First-principles data

1. orthorhombic YF3 in Pnma, Si on F's site, on the 4c site with 3 Y + 8 F neighbours at a mean 2.63 Å: r2SCAN (remark: this charge state isn't settled) Si–Y nearest-neighbour bond length for charge -3 2.60 Å, Δr(Si) from the lattice site, q = -3 1.16 Å, Si–Y nearest-neighbour bond length for charge -4 2.72 Å, Δr(Si) from the lattice site, q = -4 1.33 Å, Si–Y nearest-neighbour bond length for charge -5 2.69 Å, Δr(Si) from the lattice site, q = -5 1.28 Å